According to HSE, In6TeSe2S3 (Cm, No. 8) has a computed minimum direct band gap of 1.141 eV.